Computed values

compound & space group & functional & remark & computed band gap [eV] \\
\hline
K$_{3}$GdCl$_{6}$ & R-3, rhombohedral & r2SCAN+rVV10 & - & 4.5 \\
Ti$_{9}$ZnBi$_{2}$ & P4/mmm, tetragonal & r2SCAN meta-GGA & - & 0.0 \\
Mg$_{3}$In$_{13}$ & Amm2, orthorhombic & r2SCAN meta-GGA & - & 0.0 \\
Pd3Te2 & Ibam & HSE06 hybrid DFT & - & 0.0 \\
Ca$_{2}$GaBr & P2$_{1}$/m, monoclinic & HSE06 hybrid DFT & - & 0.2 \\
K$_{3}$DyY$_{2}$O$_{6}$ & C2/m, monoclinic & HSE06 hybrid DFT & 4f levels left out & 5.6 \\
C$_{7}$H$_{5}$ClN$_{4}$ & P-1, triclinic & r2SCAN+rVV10 & - & 3.1 \\
RbOsHBr$_{6}$ & P1, triclinic & HSE06 hybrid DFT & - & 1.5 \\